Calculated properties

When the reaction [Mn(C3H2O4)(H2O)4] + H2O ⇌ [Mn(C3H2O4)(OH)(H2O)4]⁻ + H⁺ in aqueous solution (ligand, in any protonation state: malonate) is calculated with r2SCAN-D4/SMD//B3LYP-D4 with 12 explicit outer waters (remark: the same calculation in ωB97M-V/SMD missed its lab check; the method's mean absolute error on like measurements is 2.6 log units), the acid ionization constant (pK_a) at 25 °C is 9.7.
We ran LC-ωPBE-D3(BJ)/SMD//B3LYP-D4 with no outer waters and a literature proton hydration energy on the acid dissociation [Ge(C2H3O2)(C2H4O2)(OH)3] ⇌ [Ge(C2H3O2)2(OH)3]⁻ + H⁺ in water (ligand, in any protonation state: acetate) (remark: the same calculation in ωB97M-V/SMD missed its lab check; the method's mean absolute error on like measurements is 4.1 log units) and found that its acid ionization constant (pK_a) at 25 °C is 2.9.